DFT-PBEsol run on Tl2At3 [#141] finished: incompressibility = 22 GPa
hybrid DFT (HSE06) run on Cs2AlH5 [P4/mmm] finished: lowest q = 0 optical phonon frequency ν_opt (minus sign if imaginary) = 54.31 cm^-1